Simulation summary

Compound  Symmetry  Theory  4d-projected electron count per Ag site in the occupied bands  Centre of gravity of the occupied Ag 4d states with respect to the top of the valence band [eV]  4d-projected electron count per Zr site in the occupied bands  3p-projected electron count per Cl site in the occupied bands  Centre of gravity of the occupied Cl 3p states with respect to the top of the valence band [eV]
SrAg2ZrCl8  #2  r2SCAN+rVV10  9.9  -1.73  2.4  5.5  -2.80